DFT results

When a neutral O vacancy (next to 3 Si) in ZrSi3O8 (Cmmm) (24-atom cell) is calculated with GW (G₀W₀@HSE06), the theoretical gap between filled and empty levels is 3.219 eV.
We ran HSE on monoclinic Cl4O2PuRb2 (C2/m, no. 12) and found that its theoretical gap between filled and empty levels is 2.829 eV and its largest spin moment on one atom is 2.252 μB.
When trigonal Mg3Nb6O11 (magnesium niobium oxide) (P-3m1, no. 164) is calculated with GGA-PBEsol, the theoretical gap between filled and empty levels is 0.171 eV.
When a neutral Br interstitial in Rb4AuBr3 (Cmmm) (32-atom cell) is calculated with RS-DDH, the theoretical gap between filled and empty levels is 2.582 eV, the net spin moment of the cell is 1 μB and the largest spin moment on one atom is 0.173 μB.
When the point defect Nb_Se in beta-InSe (P6_3/mmc, no. 194) (substitution level 1/16) is calculated with HSE, the theoretical gap between filled and empty levels is 0.187 eV, the net spin moment of the cell is 1 μB and the largest spin moment on one atom is 0.716 μB.
When Ge substituting for Al in WAlO4 (C2/m) (1 in 6) is calculated with DD-RSH-CAM, the theoretical gap between filled and empty levels is 1.781 eV, the net spin moment of the cell is 1 μB and the largest spin moment on one atom is 0.280 μB.
When Sb substituting for Mo in beta-MoSi2 (P6222) (1 in 9) is calculated with HSE, the theoretical gap between filled and empty levels is 0.000 eV.
When the point defect Au_In in TlSe-type GaInTe2 (doped with 12.5% gold) is calculated with HSE, the theoretical gap between filled and empty levels is 0.143 eV.
When monoclinic As5In6N (Cm, no. 8) is calculated with HSE, the theoretical gap between filled and empty levels is 0.028 eV.
When trigonal As3GaIn7P5 (P3m1, no. 156) is calculated with GGA-PBEsol, the theoretical gap between filled and empty levels is 0.077 eV.
We ran GGA-PBEsol on monoclinic Ge4Se4SnTe (Cm, no. 8) and found that its theoretical gap between filled and empty levels is 0.157 eV and its theoretical widest gap near the Fermi level is 0.219 eV.
We ran r2SCAN+SOC on the point defect v_Sb^× (site 1 of 2) in tetragonal AsGa4Sb3 (P-4m2, no. 115) (supercell of 32 atoms) and found that its theoretical gap between filled and empty levels is 0.000 eV.
When the point defect Lu_Mo in 2H-MoTe2 (substitution level 1/8) is calculated with optB88-vdW, the theoretical gap between filled and empty levels is 0.000 eV.
When the point defect Ca_Mg^× in hexagonal Ca2Mg2CuP3 (calcium magnesium copper phosphide) (P6_3/mmc, no. 194) (supercell of 48 atoms) is calculated with HSE, the theoretical gap between filled and empty levels is 1.169 eV.
When the point defect Pb_Ge in tetragonal GeLi2O5V (P4/nmm, no. 129) (substitution level 1/4) is calculated with HSE, the theoretical gap between filled and empty levels is 2.358 eV, the net spin moment of the cell is 2 μB and the largest spin moment on one atom is 0.782 μB.
We ran HISS on the point defect Ru_Si (site 2 of 2) in monoclinic Se2Si (P2_1/c, no. 14) (substitution level 1/8) and found that its theoretical gap between filled and empty levels is 1.237 eV.